Simulation summary

We ran PBEsol+DMFT on Ir₄Co₃Ru₂ (Imm2, no. 44) and found that its maximum long-time d-shell magnetic moment in the paramagnetic phase is 0.304 Bohr magnetons, its max. instantaneous d moment is 1.563 Bohr magnetons and its quasiparticle mass enhancement is 1.325.